At the r2SCAN+rVV10 level, the reaction Hf(MeCp)2Me(OMe) → Hf(MeCp)2(OMe)* + Me* (Hf(MeCp)2Me(OMe) = methoxo(methyl)bis(methylcyclopentadienyl)hafnium) at a full inhibitor layer of ethanol (bound by EtOH → C2H5O* + ½ H2; 6.7 per nm²), less one molecule per cell, on bare W(110) slab (in-plane cell area 1.48 nm²) (remark: an unconfirmed saddle; the reference layer relaxed to a lower form) shows a Hf–C distance between the reacting atoms in the transition state of 3.34 Å and a C–W distance between the reacting atoms in the transition state of 3.00 Å.